SiTi (Cmmm) by PBEsol → mean density of states in a window of roughly ±0.2 eV centred on E_F 0.563 states/eV per atom, mean carrier speed at the Fermi energy 4.607 10⁵ m/s